monoclinic K$_2$CaSnO$_4$ in P2/m, #10, gap: HSE06, wavelength: 589, thickness: 500 by an independent-particle absorption spectrum (r2SCAN, shifted to HSE06's gap) => Abbe number 33.3
orthorhombic HfO$_2$ in Pca2$_1$, #29, gap: HSE06, wavelength: 589, thickness: 500 by an independent-particle absorption spectrum (r2SCAN, shifted to HSE06's gap) => Abbe number 50.3
RbLu2F7 in Pmmn, gap: HSE06, wavelength: 589, thickness: 500 by an independent-particle absorption spectrum (r2SCAN+rVV10, shifted to HSE06's gap) => Abbe number 103.9
rhombohedral FeScF$_6$ in R$\bar{3}$, #148, gap: HSE06, wavelength: 589, thickness: 500 by an independent-particle absorption spectrum (r2SCAN+U, shifted to HSE06's gap) => Abbe number 48.1
hexagonal LiPbF$_3$ in P6$_3$, #173, gap: HSE06, wavelength: 589, thickness: 500 by an independent-particle absorption spectrum (r2SCAN+rVV10, shifted to HSE06's gap) => Abbe number 41.4
monoclinic ordered Cs$_{0.5}$Rb$_{0.25}$K$_{0.25}$O in C2, #5, gap: HSE06, wavelength: 589, thickness: 500 by an independent-particle absorption spectrum (r2SCAN, shifted to HSE06's gap) => Abbe number 25.6
hexagonal RbCd(CO$_3$)F in P$\bar{6}$c2, #188, gap: HSE06, wavelength: 589, thickness: 500 by an independent-particle absorption spectrum (r2SCAN, shifted to HSE06's gap) => Abbe number 58.3
Co3As2O6 in I-43m, gap: HSE06, wavelength: 589, thickness: 500 by an independent-particle absorption spectrum (r2SCAN+U, shifted to HSE06's gap) => Abbe number 24.1
tetragonal Pb$_2$ZrVO$_6$ in I4mm, #107, gap: HSE06, wavelength: 589, thickness: 500 by an independent-particle absorption spectrum (r2SCAN+U, shifted to HSE06's gap) => Abbe number 25.5
TlCaI3 in Cmcm, gap: HSE06, wavelength: 589, thickness: 500 by an independent-particle absorption spectrum (r2SCAN+rVV10, shifted to HSE06's gap) => Abbe number 17.3
EuSO4 in I41/a, gap: HSE06, wavelength: 589, thickness: 500 by an independent-particle absorption spectrum (r2SCAN, shifted to HSE06's gap) => Abbe number 41.9
BiGaO3 in Cm, gap: HSE06, wavelength: 589, thickness: 500 by an independent-particle absorption spectrum (r2SCAN+rVV10, shifted to HSE06's gap) => Abbe number 23.1